fluorinated anatase TiO2(001), with 4.7 terminal F per nm², recoil ejection of O from the surface, kick along the outward normal to the O atom, which has 2 O-Ti bonds to the surface and lies 0.91 Å below the highest atom, 1.28 nm² cell at 0 K by r²SCAN molecular dynamics (remark: not checked against measurements) => estimated asymptotic outward kinetic energy of O for an initial recoil energy of 10.52 eV 0.28 eV, estimated asymptotic outward kinetic energy of O for an initial recoil energy of 12.69 eV 2.87 eV
pristine (-111) facet of m-HfO2, recoil ejection of O from the surface, PKA: O with 4 O–Hf bonds to the surface, depth from topmost atom: 1.94 Å, direction: outward normal, cell: 1.31 nm², temperature: 0 K by r²SCAN molecular dynamics (remark: not checked against measurements) => estimated asymptotic outward kinetic energy of O for an initial recoil energy of 13.7 eV 0.62 eV